Simulation summary

crystal; method; shortest O-Cu distance (adsorbate O, surface Cu) [Å]; shortest N-Cu distance (adsorbate N, surface Cu) [Å]; r_max(O–C), adsorbate-internal bonds [Å]; r_max(C–H), adsorbate-internal bonds [Å]; r_max(C–N), adsorbate-internal bonds [Å]
OCH(O)NCHO/Cu(111); rev-vdW-DF2; 1.99; 1.92; 1.42; 1.11; 1.45